Sb₅Se (space group Imm2), (011) surface | r2SCAN+rVV10 | surface energy γ 0.38 J/m2
Hf₂Al (space group I4/mcm), (201) surface | DFT-r2SCAN | surface energy γ 2.09 J/m2
RuRh₄ (space group R-3m), (01-12) surface | DFT-r2SCAN | surface energy γ 2.57 J/m2
BiInS₂ (space group P2₁/m), (101) surface | DFT-r2SCAN | surface energy γ 0.20 J/m2
CrTa11N12 (space group C2), (13-1) surface | DFT-r2SCAN | surface energy γ 2.93 J/m2
Fe7Au (space group Im-3m), (321) surface | DFT-r2SCAN | surface energy γ 2.20 J/m2
BaAg₄Ga₂ (space group I4/mmm), (310) surface | DFT-r2SCAN | surface energy γ 0.51 J/m2
LiGaGe-type LiBeSb, (0001) surface | r2SCAN+rVV10 | surface energy γ 0.65 J/m2
Sc₃Ge₂ (space group P4/mbm), (301) surface | DFT-r2SCAN | surface energy γ 1.49 J/m2
Ba₅Sc₆O₁₄ (space group Cmc2₁), (001) surface | DFT-r2SCAN (remark: may be polar) | surface energy γ 0.87 J/m2
YMoN₂ (space group C2/m), (31-1) surface | DFT-r2SCAN | surface energy γ 1.08 J/m2
Li₄NpO₅ (space group I4/m), (110) surface | DFT-r2SCAN | surface energy γ 0.59 J/m2
Ti₆Ge₅ (space group Ibam), (010) surface | r2SCAN+rVV10 | surface energy γ 1.83 J/m2
Zn₈AlSi₇Sb₁₆ (space group I-4), (114) surface | DFT-r2SCAN | surface energy γ 0.64 J/m2
Ti₅Al₂Sn (space group Fmmm), (111) surface | DFT-r2SCAN | surface energy γ 1.70 J/m2
Ti₂Ta₄Nb₅ (space group P-1), (013) surface | DFT-r2SCAN | surface energy γ 2.44 J/m2
TiSn2 (space group Fddd), (011) surface | DFT-r2SCAN | surface energy γ 0.83 J/m2
Mn₂Pd₇Sn₃ (space group P-3m1), (01-13) surface | DFT-r2SCAN | surface energy γ 1.24 J/m2
ThWSi₂ (space group Pnma), (011) surface | r2SCAN+rVV10 | surface energy γ 1.96 J/m2
Hf₆Cu₇Zn₁₆ (space group Fm-3m), (331) surface | DFT-r2SCAN | surface energy γ 1.78 J/m2
La₃BeInS₇ (space group P6₃), (10-11) surface | DFT-r2SCAN (remark: may be polar) | surface energy γ 0.60 J/m2
ZnInAlS₄ (space group P2₁/m), (001) surface | r2SCAN+rVV10 | surface energy γ 0.14 J/m2
Ag8NiSn3Te4S8 (space group Cm), (021) surface | r2SCAN+rVV10 | surface energy γ 0.43 J/m2
La₂MgCo₂ (space group Cmmm), (041) surface | DFT-r2SCAN | surface energy γ 0.93 J/m2
Ag₃SiTe₄ (space group I-42m), (110) surface | DFT-r2SCAN | surface energy γ 0.31 J/m2
InGa2As3 (space group Cc), (021) surface | DFT-r2SCAN | surface energy γ 0.80 J/m2
BaZn(CO₃)F₂ (space group P6₃/m), (11-20) surface | DFT-r2SCAN | surface energy γ 0.67 J/m2
Hf4N3 (space group R3m), (10-17) surface | r2SCAN+rVV10 | surface energy γ 2.17 J/m2
ErNb2Fe9 (space group R-3m), (02-21) surface | DFT-r2SCAN | surface energy γ 2.33 J/m2
Mg3ZnTe4 (space group Pmn21), (120) surface | DFT-r2SCAN | surface energy γ 0.32 J/m2
Mg3Rh2Al (space group Fd-3m), (111) surface | DFT-r2SCAN | surface energy γ 1.21 J/m2
ordered W₀.₈₇₅Mo₀.₁₂₅ (space group R-3m), (12-32) surface | DFT-PBEsol | surface energy γ 3.71 J/m2